Calculated properties

With r2SCAN+rVV10, we obtain for the reaction [C2H3O2]* + Mo(C6H6)2 → [C2H3O2]Mo(C6H6)* + C6H6 at a full inhibitor layer of acetic acid (bound by AcOH + OH* → C2H3O2* + H2O; 3.4 per nm²), less one molecule per cell, on amorphous SiO2 with 4.1 OH per nm² (1.45 nm² cell) (remark: not checked against measurements; from a constrained structure, not a true saddle; one patch of a glass that a learned potential made; the slab has a lower form) an activation barrier (from the adsorbed state) of 1.78 eV.
With HSE06-D3(BJ)//r2SCAN+rVV10, we obtain for the reaction N-H* + Hf(OtBu)4 → N-Hf(OtBu)3* + tBuOH (Hf(OtBu)4 = tetrakis(tert-butoxo)hafnium) on β-Si₃N₄(0001) surface with OH and NH densities of 6.0 and 6.0 nm⁻², respectively (A = 1.50 nm² per cell) (remark: r2SCAN+rVV10 missed its lab check on barriers; a higher saddle may lie on the way; the slab has a lower form) an activation barrier (from the adsorbed state) of 1.70 eV and a transition-state energy (relative to the separated reactants) of 0.62 eV.
Calculations on the etch step *MoI2 + *I → MoI3(g) (the Mo is an adatom, and takes I from the terrace) on Mo(110) with 3.6 I per nm² on its terrace (1.12 nm² cell) with rev-vdW-DF2//r2SCAN+rVV10 (remark: not checked against measurements; a higher saddle may lie on the way; another form of the site takes a further ligand with no barrier) yield an activation barrier of 0.24 eV and a reverse barrier (from the adsorbed products) of 0.25 eV.
With RPBE//r2SCAN+rVV10, we obtain for the etch step (*Si)2(*SiH)Si(OH) + HCl(g) → (*Si)2SiCl(OH) + *SiH2 (HCl breaking the Si-Si dimer bond) on Si(100)-(2×1) bearing one H and one OH per dimer, with the OH groups lined up along one side of the row (surface area of 1.18 nm² per cell) (remark: r2SCAN+rVV10 missed its lab check on barriers) an activation barrier (from the adsorbed state) of 1.18 eV, a transition-state energy (relative to the separated reactants) of 1.03 eV and a reverse barrier of 1.24 eV.
With rev-vdW-DF2//r2SCAN+rVV10, we obtain for the ligand transfer F* + Ga(NMe2)3 → NMe2* + GaF(NMe2)2, which hands NMe2 to a top Hf atom (originally bonded to 5 F and 1 O) on amorphous HfO₂ (6.7 F nm⁻²) (surface area of 1.19 nm² per cell) (remark: r2SCAN+rVV10 missed its lab check on barriers; a higher saddle may lie on the way; a lower path may exist; one patch of a glass that a learned potential made; the surface is metastable, as it has a lower form) an activation barrier (from the adsorbed state) of 1.75 eV, a transition-state energy (relative to the separated reactants) of -0.27 eV and a reverse barrier (from the adsorbed products) of 0.47 eV.
Calculations on the etch step (*Ge)2(*GeCl)GeCl + H2O(g) → (*Ge)2GeCl(OH) + *GeHCl (H2O breaking the Ge-Ge dimer bond) on Ge(100)-(2×1), with one Cl on each dimer atom (1.28 nm² cell) with RPBE//r2SCAN+rVV10 (remark: r2SCAN+rVV10 missed its lab check on barriers) yield an activation barrier (from the adsorbed state) of 1.57 eV, a transition-state energy (relative to the separated reactants) of 1.78 eV, a reverse barrier of 0.27 eV and an overall barrier (largest rise from any state to a later one) of 1.78 eV.
Calculations on the reaction BH3(g) → BH2* + H* (dissociative adsorption) at the two atoms of one dimer (bare Si and bare Si) on clean Ge(001)-(2×1) with its surface layer replaced by Si (A = 2.56 nm² per surface cell) with HSE06-D3(BJ)//r2SCAN+rVV10 (remark: r2SCAN+rVV10 missed its lab check on barriers; a higher saddle may lie on the way; the saddle covers only a later part of the step) yield an activation barrier (from the start of the path) of 0.08 eV, a transition-state energy (relative to the separated reactants) of -2.08 eV and a reverse barrier of 0.01 eV.
Calculations on the reaction Hf(NMe2)4 → C8H23HfN4* + H* (by C-H scission; Hf(NMe2)4 = tetrakis(dimethylamido)hafnium) on clean NiAl (110) facet (A = 0.92 nm² per cell) with rev-vdW-DF2//r2SCAN+rVV10 (remark: r2SCAN+rVV10 missed its lab check on barriers; crowded by its periodic images) yield an activation barrier (from the adsorbed state) of 1.01 eV and a transition-state energy (relative to the separated reactants) of -1.13 eV.